Computed values

Within binary-encounter-Bethe (BEB) theory on G0W0 levels//ωB97X-D3(BJ), gaseous PFBr (name: bromofluorophosphorus) (remark: not checked against measurements) is found to have a Maxwell-averaged electron ionisation rate coefficient ⟨σv⟩ at Te = 2 eV of 2.6e-16 m³/s, a Maxwell-averaged electron ionisation rate coefficient ⟨σv⟩ at Te = 3 eV of 2e-15 m³/s, a Maxwell-averaged electron ionisation rate coefficient ⟨σv⟩ at Te = 5 eV of 1.3e-14 m³/s and a Maxwell-averaged electron ionisation rate coefficient ⟨σv⟩ at Te = 10 eV of 6.2e-14 m³/s.